Computed values

PBE0 gives HfGeO4 [I41/a] a magnetization M of 0.00 μ_B/atom. DFT-r2SCAN predicts that La4Mg [I4/m] has a magnetization M of 0.00 μ_B/atom. DFT-r2SCAN gives LaY2Ni [Pnma] a magnetization M of 0.24 μ_B/atom. revTPSS gives Cu3Ga [P63/mmc] a magnetization M of 0.00 μ_B/atom.